First-principles data

Calculations on the aqueous cleavage of the Ga-P bond of Ga(OH)2(H2O)-PH2 (a cluster model of GaP) by H3PO4 (6 further explicit waters, etchant at 1 mol/L, a path on which the metal first binds the new group) with ωB97M-V/SMD//B3LYP-D4 (remark: this method missed its lab check; the metal has fewer neighbors than in many solids, so may react far more easily than its film; the metal may hold too few waters; ωB97M-V's barriers on metals are below measured ones) yield a Gibbs energy of activation at 25 °C taken as the largest increase from the reactants or any preceding minimum of 69.0 kJ mol⁻¹ and a base-10 logarithm of the per-bond Eyring rate in s⁻¹ at 25 °C and an etchant concentration of 1 mol L⁻¹ of 0.7. With PBE0-D3(BJ)/SMD//B3LYP-D4, we obtain for HF + H3PO4 attack on the B-O bond of the borosilicate glass cluster B(OH)F-OSi(OH)3, aqueous phase (associative (A) path, second alternative to the lowest found, 3 added explicit waters, 1 M preassembled etchant) (remark: this method missed its lab check) a Gibbs energy of activation at 25 °C taken as the largest increase from the reactants or any preceding minimum of 56.0 kJ mol⁻¹. Calculations on the rupture of the Zr–O linkage of Zr(OSiH3)2(OH)–OSiH3 (a molecular model of zirconium silicate) on reaction with HCl in water (3 additional explicit water molecules, 1 M preassociated etchant, incoming ligand binds to the metal first) with PBE0-D3(BJ)/SMD//B3LYP-D4 (remark: this method missed its lab check; B3LYP-D4 and ωB97M-V disagree, so the saddle may be misplaced; the metal has fewer neighbors than in many solids, so may react far more easily than its film; the metal may hold too few waters; ωB97M-V's barriers on metals are below measured ones; forms with a further bridge, which can be much lower, were left out) yield a Gibbs energy of activation at 25 °C taken as the largest increase from the reactants or any preceding minimum of 64.7 kJ mol⁻¹ and a log10 of the pseudo-first-order Eyring rate constant per bond in s⁻¹ at 25 °C and 1 mol/L preassociated etchant of 1.4. With r2SCAN-D4/SMD//B3LYP-D4, we obtain for the aqueous cleavage of the Si-O bond of Si(CH3)(OH)2-OSi(OH)3 (a cluster model of a low-k organosilicate) by HF with HCl (3 further explicit waters, etchant at 1 mol/L, its parts already together, associative path) (remark: this method missed its lab check) a Gibbs energy of activation at 25 °C taken as the largest increase from the reactants or any preceding minimum of 41.0 kJ mol⁻¹ and a log10 of the pseudo-first-order Eyring rate constant per bond in s⁻¹ at 25 °C and 1 mol/L preassociated etchant of 5.6.